Computed values

Task: estimate the DFT-r2SCAN result for Ba4PuO5 (space group I4).
Answer: Fermi-level DOS including spin-orbit effects 0.29 per eV per atom

Q: What does DFT-r2SCAN give for Y3CuGeSe7 (space group P63)?
A: The n-type DOS effective mass is 0.83 m₀, the Nc at 300 K is 1.9e+19 per cm³, the energy separation between the two lowest conduction bands is 0.45 eV, the hole effective mass mp* is 0.98 m₀, the mdh* is 1.7 m₀ and the effective density of states in the valence band at 300 K is 5.6e+19 per cm³.

Q: What does DFT-r2SCAN give for tetragonal PrNi2Sn2 (space group #139)?
A: The Sn 5p orbital occupancy per atom is 3.0 and the Sn 5p-band center vs. EF (occupied states) is -2.94 eV.

Q: What does DFT-r2SCAN give for the 193Ir Mössbauer spectrum of La6NiIr3 (space group P21/m)?
A: The mean IS (vs. metallic Ir) is 3.53 mm/s.

Task: estimate the DFT-r2SCAN result for tetragonal Ca2LaAg2 (space group #127).
Answer: B0 38 GPa

Task: estimate the DFT-r2SCAN result for Li5Hg3 (space group Cmmm).
Answer: Hg 5d contribution to N(EF) in states per eV per Hg atom 0.010

Task: estimate the DFT-r2SCAN result for Tutton salt Tl2Zn(SeO4)2·6H2O.
Answer: mh* (20° from c) 2.8 m₀, hole effective mass at 20 degrees from the direction perpendicular to the bc plane 5.8 m₀ and hole eff. mass (b direction) 7.7 m₀

Task: estimate the DFT-r2SCAN result for orthorhombic Sc3ZrAl4 (space group #51).
Answer: ρλ figure of merit along the worst transport axis 37.9 ×10⁻¹⁶ Ω m²

Q: What does r2SCAN+rVV10 give for monoclinic PdCrTe4 (space group #12)?
A: The net magnetic moment μ is 0.0 Bohr magnetons per atom.

Q: What does r2SCAN+rVV10 shifted to the HSE06 gap give for CsUPo2 (space group P63/mmc)?
A: The ordinary refractive index at 589 nm is 2.33 and the refractive index along the c axis at 589 nm is 2.48.

Q: What does r2SCAN+rVV10 give for orthorhombic Fr2LiAs (space group #63)?
A: The n-type DOS effective mass is 0.15 m₀, the Nc at 300 K is 1.5e+18 per cm³, the energy separation between the two lowest conduction bands is 0.81 eV, the hole effective mass mp* is 2.4 m₀, the mdh* is 4.1 m₀ and the effective density of states in the valence band at 300 K is 2.1e+20 per cm³.

Task: estimate the r2SCAN+U result for tetragonal La4NiAl3O12 (space group #139).
Answer: enthalpy of formation -3.4 eV per atom

Task: estimate the r2SCAN+rVV10 shifted to the HSE06 gap result for triclinic WS8Cl6 (space group #2).
Answer: static index of refraction (electronic only) 2.48, optical dielectric constant 6.17, optical constant n at 589 nm 2.43, double refraction at long wavelengths 0.188, double refraction for 589 nm light 0.271 and photon energy hν at the 1 per micron onset of direct absorption 1.18 eV

Task: estimate the DFT-r2SCAN result for monoclinic BaGa2SiO6 (space group #15).
Answer: principal component of the electric field gradient at the barium site -17.2 ×10²¹ V/m², quadrupole asymmetry parameter for barium 0.71, Ba quadrupolar coupling constant CQ (absolute value) 98.2 MHz, highest Ba NQR frequency 53.1 MHz, principal component of the electric field gradient at the gallium site -7.73 ×10²¹ V/m² and quadrupole asymmetry parameter for gallium 0.98

Q: What does DFT-r2SCAN give for hexagonal Hf3IrAl3Ge2 (space group #189)?
A: The C_abs/V of a small sphere in water (400–700 nm) is 11 μm²/μm³ and the C_abs/V of a small sphere in water (700–1350 nm) is 4.9 μm²/μm³.

Q: What does DFT-r2SCAN give for tetragonal Gd5Au2Sb (space group #140)?
A: The Fermi-level DOS including spin-orbit effects is 0.93 per eV per atom.

Task: estimate the r2SCAN+rVV10 result for monoclinic La6CuTe5 (space group #12).
Answer: nearest-neighbour La–Cu distance 3.02 angstrom and nearest-neighbour La–Te distance 3.21 angstrom

Task: estimate the DFT-r2SCAN result for Ba3BiO6 (space group P21/c).
Answer: shear modulus μ 27.0 GPa, Young's modulus (Y) 73.1 GPa, Poisson's ratio 0.35, mass per unit volume 6.47 g/cm³, bulk modulus B 81.5 GPa and Ranganathan–Ostoja-Starzewski anisotropy index 0.51

Task: estimate the DFT-r2SCAN result for Zn2Ga3Sn (space group Cmcm).
Answer: Drude plasma energy ħΩ_p 7.54 eV, rms Fermi velocity ⟨v_F²⟩^(1/2) 11.1 ×10⁵ m/s, resistivity–mean free path product (ρλ) 10.1 ×10⁻¹⁶ Ω m², minimum plasma frequency 7.25 eV, largest principal value of ωp 7.99 eV and ρλ product along the best axis 9.14 ×10⁻¹⁶ Ω m²

Q: What does DFT-r2SCAN give for NiAu3As8 (space group R-3)?
A: The distance between nearest arsenic atoms is 2.42 angstrom, the nearest-neighbour Ni–As distance is 2.43 angstrom and the nearest-neighbour Au–As distance is 2.56 angstrom.

Task: estimate the r2SCAN+rVV10 result for orthorhombic GdSeI (space group #59).
Answer: hole eff. mass (b direction) 0.83 m₀, effective mass of holes in the c direction 1.0 m₀ and hole mass along the a-axis 1.2 m₀

Q: What does r2SCAN+rVV10 give for orthorhombic SrCuSn2Se4 (space group #63)?
A: The mean imaginary part of the interband dielectric function from 800 to 2500 nm is 5.9.

Q: What does r2SCAN+rVV10 give for triclinic C12H22Er2O23 (space group #1)?
A: The Er 5d orbital occupancy per atom is 1.2, the occupied Er 5d band center relative to the valence band maximum is -3.69 eV, the H 1s orbital occupancy per atom is 0.5, the occupied H 1s band center relative to the valence band maximum is -6.06 eV, the C 2p orbital occupancy per atom is 2.2 and the occupied C 2p band center relative to the valence band maximum is -5.44 eV.

Q: What does r2SCAN+rVV10 give for monoclinic Ti2NbSe6 (space group #12)?
A: The elastic modulus c44 is 30.9 GPa, the elastic modulus c55 is 33.2 GPa, the elastic modulus c66 is 21.8 GPa, the elastic modulus c15 is 11.7 GPa, the elastic modulus c25 is 7.9 GPa and the elastic modulus c35 is 26.3 GPa.

Q: What does DFT-r2SCAN give for orthorhombic SrLaAg2 (space group #38)?
A: The principal component of the electric field gradient at the strontium site is -2.45 ×10²¹ V/m², the quadrupole asymmetry parameter for strontium is 0.54, the Sr quadrupolar coupling constant CQ (absolute value) is 18.0 MHz, the highest Sr NQR frequency is 2.93 MHz, the principal component of the electric field gradient at the lanthanum site is 3.84 ×10²¹ V/m² and the quadrupole asymmetry parameter for lanthanum is 0.35.

Q: What does DFT-r2SCAN give for MgGa3 (space group Pm-3m)?
A: The Ga 4s contribution to N(EF) in states per eV per Ga atom is 0.10 and the Ga 4p contribution to N(EF) in states per eV per Ga atom is 0.25.

Task: estimate the DFT-r2SCAN result for tetragonal Y2Pt9Sb (space group #123).
Answer: Fermi-level DOS including spin-orbit effects 0.44 per eV per atom

Task: estimate the DFT-r2SCAN result for monoclinic TaVGe4 (space group #12).
Answer: elastic modulus c44 162 GPa, elastic modulus c55 131 GPa, elastic modulus c66 157 GPa, elastic modulus c15 -14.7 GPa, elastic modulus c25 -16.3 GPa and elastic modulus c35 40.0 GPa

Task: estimate the DFT-r2SCAN result for tetragonal MgPd7Sb2As2 (space group #139).
Answer: Pd 4d orbital occupancy per atom 9.3, Pd 4d-band center vs. EF (occupied states) -3.14 eV, Sb 5s orbital occupancy per atom 1.8, Sb 5s-band center vs. EF (occupied states) -9.20 eV, Sb 5p orbital occupancy per atom 3.1 and Sb 5p-band center vs. EF (occupied states) -3.19 eV

Q: What does DFT-r2SCAN give for tetragonal TiRh6Ga (space group #123)?
A: The L* value is 85, the a* is 2, the CIE b* is 0.00 and the chroma (C*ab) is 2.

Task: estimate the DFT-r2SCAN result for hexagonal Mg5Au3 (space group #193).
Answer: spectral extent of optical hyperbolicity 0.00 eV and mean imaginary part of the interband dielectric function from 800 to 2500 nm 65

Task: estimate the DFT-r2SCAN result for rhombohedral MgAgIn2 (space group #166).
Answer: principal component of the electric field gradient at the magnesium site -0.49 ×10²¹ V/m², quadrupole asymmetry parameter for magnesium 0.00, Mg quadrupolar coupling constant CQ (absolute value) 2.35 MHz, highest Mg NQR frequency 0.704 MHz, principal component of the electric field gradient at the silver site -3.45 ×10²¹ V/m² and quadrupole asymmetry parameter for silver 0.00